Simulation summary

We ran PET-OMat-S (machine-learned potential) on Ti2RuCu (P21/m) and found that its formation energy per atom is -0.21 eV/atom.
We ran PBE+U on tetragonal Bi1 Gd1 Pb1 (#141) and found that its highest spin moment of any atom is 6.960 Bohr magnetons.